Simulation summary

binary-encounter-Bethe (BEB) theory on Hartree-Fock orbitals with an ωB97M-V threshold predicts that gaseous MoO2H (name: hydridodioxomolybdenum) (remark: not checked against measurements; Hartree-Fock's electronic state may differ from DFT's) has a total electron-impact ionization cross section at 10 eV of 0.0372 Å², a total electron-impact ionization cross section at 12 eV of 0.155 Å², a total electron-impact ionization cross section at 15 eV of 0.619 Å², a total electron-impact ionization cross section at 20 eV of 2.13 Å², a total electron-impact ionization cross section at 30 eV of 4.38 Å² and a total electron-impact ionization cross section at 50 eV of 6.34 Å².
binary-encounter-Bethe (BEB) theory on Hartree-Fock orbitals with an ωB97M-V threshold predicts that gaseous GeMe3(OiPr) (name: isopropoxytrimethylgermane) (remark: not checked against measurements) has a total electron-impact ionization cross section at 10 eV of 0.116 Å², a total electron-impact ionization cross section at 12 eV of 0.485 Å², a total electron-impact ionization cross section at 15 eV of 1.92 Å², a total electron-impact ionization cross section at 20 eV of 6.67 Å², a total electron-impact ionization cross section at 30 eV of 13.8 Å² and a total electron-impact ionization cross section at 50 eV of 19.9 Å².
binary-encounter-Bethe (BEB) theory on Hartree-Fock orbitals with an ωB97M-V threshold predicts that gaseous AlCl2(NC4H8) (name: dichloro(pyrrolidino)aluminium) (remark: not checked against measurements) has a total electron-impact ionization cross section at 10 eV of 0.202 Å², a total electron-impact ionization cross section at 12 eV of 0.525 Å², a total electron-impact ionization cross section at 15 eV of 2.29 Å², a total electron-impact ionization cross section at 20 eV of 6.85 Å², a total electron-impact ionization cross section at 30 eV of 13.5 Å² and a total electron-impact ionization cross section at 50 eV of 19.0 Å².
binary-encounter-Bethe (BEB) theory on Hartree-Fock orbitals with an ωB97M-V threshold gives gaseous RuCl3Br (name: bromotrichlororuthenium) (remark: not checked against measurements; Hartree-Fock's electronic state may differ from DFT's; a ground state's spin is unsure) a total electron-impact ionization cross section at 10 eV of 0.0784 Å², a total electron-impact ionization cross section at 12 eV of 0.646 Å², a total electron-impact ionization cross section at 15 eV of 2.25 Å², a total electron-impact ionization cross section at 20 eV of 6.29 Å², a total electron-impact ionization cross section at 30 eV of 11.7 Å² and a total electron-impact ionization cross section at 50 eV of 16.0 Å².
binary-encounter-Bethe (BEB) theory on Hartree-Fock orbitals with an ωB97M-V threshold predicts that gaseous AlCl2(Me-amd) (name: dichloro(N,N'-dimethylacetamidinato)aluminium) (remark: not checked against measurements) has a total electron-impact ionization cross section at 10 eV of 0.198 Å², a total electron-impact ionization cross section at 12 eV of 0.590 Å², a total electron-impact ionization cross section at 15 eV of 2.68 Å², a total electron-impact ionization cross section at 20 eV of 7.35 Å², a total electron-impact ionization cross section at 30 eV of 14.4 Å² and a total electron-impact ionization cross section at 50 eV of 20.5 Å².
binary-encounter-Bethe (BEB) theory on Hartree-Fock orbitals with an ωB97M-V threshold gives gaseous MoO2I2 (name: diiododioxomolybdenum) (remark: not checked against measurements; Hartree-Fock's electronic state may differ from DFT's) a total electron-impact ionization cross section at 10 eV of 0.00749 Å², a total electron-impact ionization cross section at 12 eV of 0.689 Å², a total electron-impact ionization cross section at 15 eV of 2.83 Å², a total electron-impact ionization cross section at 20 eV of 6.48 Å², a total electron-impact ionization cross section at 30 eV of 11.2 Å² and a total electron-impact ionization cross section at 50 eV of 14.6 Å².
binary-encounter-Bethe (BEB) theory on Hartree-Fock orbitals with an ωB97M-V threshold gives gaseous PbBr2 (name: lead dibromide) (remark: not checked against measurements; too low, as an outer core shell is left out) a total electron-impact ionization cross section at 10 eV of 0.0488 Å², a total electron-impact ionization cross section at 12 eV of 0.932 Å², a total electron-impact ionization cross section at 15 eV of 3.44 Å², a total electron-impact ionization cross section at 20 eV of 6.73 Å², a total electron-impact ionization cross section at 30 eV of 10.3 Å² and a total electron-impact ionization cross section at 50 eV of 12.4 Å².
binary-encounter-Bethe (BEB) theory on Hartree-Fock orbitals with an ωB97M-V threshold gives gaseous TaCl4(dmp) (name: tetrachloro(3-dimethylaminopropyl)tantalum) (remark: not checked against measurements; Hartree-Fock's electronic state may differ from DFT's) a total electron-impact ionization cross section at 10 eV of 0.0802 Å², a total electron-impact ionization cross section at 12 eV of 0.442 Å², a total electron-impact ionization cross section at 15 eV of 3.03 Å², a total electron-impact ionization cross section at 20 eV of 9.95 Å², a total electron-impact ionization cross section at 30 eV of 19.9 Å² and a total electron-impact ionization cross section at 50 eV of 28.4 Å².
binary-encounter-Bethe (BEB) theory on Hartree-Fock orbitals with an ωB97M-V threshold gives gaseous NClBr (name: bromochloronitrogen) (remark: not checked against measurements) a total electron-impact ionization cross section at 10 eV of 0.00107 Å², a total electron-impact ionization cross section at 12 eV of 0.294 Å², a total electron-impact ionization cross section at 15 eV of 1.35 Å², a total electron-impact ionization cross section at 20 eV of 3.28 Å², a total electron-impact ionization cross section at 30 eV of 5.94 Å² and a total electron-impact ionization cross section at 50 eV of 8.09 Å².
binary-encounter-Bethe (BEB) theory on Hartree-Fock orbitals with an ωB97M-V threshold gives gaseous Si(NMe2)(OEt) (name: (dimethylamido)(ethoxo)silicon) (remark: not checked against measurements) a total electron-impact ionization cross section at 10 eV of 0.363 Å², a total electron-impact ionization cross section at 12 eV of 1.08 Å², a total electron-impact ionization cross section at 15 eV of 2.50 Å², a total electron-impact ionization cross section at 20 eV of 6.08 Å², a total electron-impact ionization cross section at 30 eV of 11.6 Å² and a total electron-impact ionization cross section at 50 eV of 16.4 Å².
binary-encounter-Bethe (BEB) theory on Hartree-Fock orbitals with an ωB97M-V threshold gives gaseous SiCl2(C2H4) (name: dichloro(ethylene)silicon) (remark: not checked against measurements) a total electron-impact ionization cross section at 10 eV of 0.0823 Å², a total electron-impact ionization cross section at 12 eV of 0.446 Å², a total electron-impact ionization cross section at 15 eV of 1.69 Å², a total electron-impact ionization cross section at 20 eV of 4.92 Å², a total electron-impact ionization cross section at 30 eV of 9.50 Å² and a total electron-impact ionization cross section at 50 eV of 13.2 Å².
binary-encounter-Bethe (BEB) theory on Hartree-Fock orbitals with an ωB97M-V threshold gives gaseous Zr(SH)4 (name: tetrakis(sulfanyl)zirconium) (remark: not checked against measurements; Hartree-Fock's electronic state may differ from DFT's) a total electron-impact ionization cross section at 10 eV of 0.0276 Å², a total electron-impact ionization cross section at 12 eV of 1.00 Å², a total electron-impact ionization cross section at 15 eV of 4.02 Å², a total electron-impact ionization cross section at 20 eV of 9.09 Å², a total electron-impact ionization cross section at 30 eV of 15.0 Å² and a total electron-impact ionization cross section at 50 eV of 19.0 Å².